We ran rev-vdW-DF2 on the dissociation of adsorbed H2O into adsorbed OH and H on the O-covered, Al-terminated RuAl(100) surface (20.5 O nm⁻²) (1.07 nm² cell) (remark: this method missed its lab check on clean surfaces' barriers; the surface itself rearranges; the layer has a lower arrangement that the search missed; the barrier may be too high, as the path starts above the reactants' lowest state; the layer rearranges into a higher form than its reference, and a lower one may exist; may include a further rebuilding of the surface) and found that its ETS − EIS, with the adsorbed reactant as initial state is 2.16 eV. When cyclo[C(CH2CH3)(SiI2)CHCHCHCH]* -> cyclo[C(CH2CH3)(SiI)CHCHCHCH]* + I* on Si-terminated NiSi2(111) is calculated with r2SCAN+rVV10//rev-vdW-DF2 (remark: the same calculation in rev-vdW-DF2 missed its lab check), the ETS − EIS, with the adsorbed reactant as initial state is 0.47 eV. We ran r2SCAN+rVV10//rev-vdW-DF2 on the splitting of cyclo[C(CH2CH3)(O)CHCHCHCH] into an ethylcyclopentadienyl ligand and atomic oxygen (all adsorbed) on the (111) face of nickel (remark: the same calculation in rev-vdW-DF2 missed its lab check) and found that its ETS − EIS, with the adsorbed reactant as initial state is 0.39 eV. When CH3I(a) → CH3(a) + I(a) on the Al-terminated (110) face of Al3Ti is calculated with r2SCAN+rVV10//rev-vdW-DF2 (remark: the same calculation in rev-vdW-DF2 missed its lab check), the ETS − EIS, with the adsorbed reactant as initial state is 0.62 eV and the ETS − E(gas-phase reactant) is 0.17 eV.